## YGaS3 [Pnma]
MACE-MPA-0+D3(BJ) (machine-learned potential) results
G_VRH: 29.42 GPa
isotropic Young's modulus in the Voigt–Reuss–Hill (VRH) scheme: 79.24 GPa
Poisson's ratio from the Hill-averaged bulk and shear moduli: 0.347
longitudinal wave speed c_L in a polycrystal: 5.372 km/s
polycrystalline shear wave velocity: 2.602 km/s
Debye characteristic temperature from elastic data: 323.6 K

## Mg4Ir8Al3Si [Pm-3m, No. 221]
PBEsol results
G_VRH: 116.7 GPa
isotropic Young's modulus in the Voigt–Reuss–Hill (VRH) scheme: 295.8 GPa
elastic tensor component C11: 359.9 GPa
elastic tensor component C12: 138.6 GPa
elastic tensor component C44: 120.9 GPa
Poisson's ratio from the Hill-averaged bulk and shear moduli: 0.268

## BeZn2SeTe2 [P3m1, No. 156]
PET-OMAD-S (machine-learned potential) results
G_VRH: 28.45 GPa
isotropic Young's modulus in the Voigt–Reuss–Hill (VRH) scheme: 72.85 GPa
elastic tensor component C11: 96.85 GPa
elastic tensor component C12: 34.54 GPa
elastic tensor component C13: 30.33 GPa
elastic tensor component C33: 113.9 GPa

## TlSb2 [P6/mmm, No. 191]
MACE-MPA-0 (machine-learned potential) results
G_VRH: 8.57 GPa
isotropic Young's modulus in the Voigt–Reuss–Hill (VRH) scheme: 24.14 GPa
elastic tensor component C11: 59.57 GPa
elastic tensor component C12: 53.42 GPa
elastic tensor component C13: 24.57 GPa
elastic tensor component C33: 72.40 GPa